Computed values

formula, space group, case, method, remark, core-level Hf 4f binding-energy shift (relative to the perfect crystal) [eV], initial-state part of the Hf 4f shift (relative to the perfect crystal) [eV], final-state (screening) part of the Hf 4f shift (relative to the perfect crystal) [eV]
monoclinic HfO2, P21/c, "Ba on Hf's site next to a vacancy of O, charge 0, on the O site with 3 Hf at 2.04 to 2.14 Å, atom: Hf with 6 O at 2.01 to 2.15 Å, 2.3 Å from the defect", r2SCAN ΔSCF, "such values missed their lab check, which had only other elements; the frozen core may make Hf's shifts 10 to 20% too large", 0.31, 0.31, 0.00